Calculated properties

## CuGa2Al5 in No. 63
r2SCAN results
net magnetic moment μ: 0.00 Bohr magnetons per atom